Simulation summary

crystal; symmetry; case; theory; remark; log₁₀ solubility of Ar (Ar/host atomic ratio) at 100 °C; log₁₀ solubility of Ar (Ar/host atomic ratio) at 400 °C; log₁₀ solubility of Ar (Ar/host atomic ratio) at 800 °C
cobalt disilicide (CoSi2); Fm-3m; Ar interstitial, Ar kicks one Co atom off its site and occupies it, Ar pressure of 1 bar, assuming no compound formation; r²SCAN+rVV10 on rescaled r²SCAN geometries; not checked against measurements; -107.0; -62.1; -41.3